DFT results

Compound	Symmetry	Case	Functional	Remark	Result
m-HfO$_{2}$	-	defect pair of nitrogen incorporated on the oxygen sublattice and niobium incorporated on the hafnium sublattice, charge -1, spin 1/2, on the O site with 4 Hf at a mean 2.20 Å, about C1 symmetry, nucleus: O with 3 Hf at 2.13 to 2.25 Å and 1 Nb at 2.17 Å, 2.17 Å from the atom with the most spin	PBEsol on HSE06 geometries	the sign means little, as η is near 1	electric quadrupole interaction constant eQV_zz/h of O-17 -1.23 MHz
monoclinic ZrO2	P21/c	Cl on O's site next to Ta on Zr's site, charge -1, spin 1/2, on the O site with 3 Zr at a mean 2.09 Å, about C1 symmetry, nucleus: O with 3 Zr at 2.12 to 2.18 Å and 1 Ta at 2.19 Å, 2.19 Å from the atom with the most spin	r2SCAN on HSE06 geometries	this charge is never the stable one	electric quadrupole interaction constant eQV_zz/h of O-17 -0.81 MHz; integrated spin magnetization in the atom's Voronoi volume 0.054 electrons
alpha-Al$_{2}$O$_{3}$	-	tantalum interstitial, charge +2, spin 1/2, about Ci symmetry, nucleus: O with 4 Al at 1.88 to 2.20 Å and 1 Ta at 2.11 Å, 2.11 Å from the atom with the most spin, mean of 2 alike	PBEsol on HSE06 geometries	this charge is never the stable one; the sign means little, as η is near 1	electric quadrupole interaction constant eQV_zz/h of O-17 -1.11 MHz